DFT results

## Al6CoNi2 (P-31m)
AM05 results
remark: doubtful: it includes the strain energy of another functional's geometry
energy of mixing from Al2Ni and Al2Co in the P-3m1 structure: 8.878 meV/atom